Formula	System	Functional	Remark	Energy of the final state relative to the neutral passivated site alone and HCl in the gas [eV]
silicon dangling bond with two Si neighbors and one O neighbor, near the interface between Si(001) and Al2O3	0.6 Å into the Si from interface 1, the upper (001) face of Si against Al2O3, total charge 0, reaction: among the atoms of Si-H + HCl, a step that breaks Si-H and O-H and forms Si-Cl, Al-O and H-H	HSE	one path at one site in one model; the products have a lower arrangement; not checked against measurements	0.75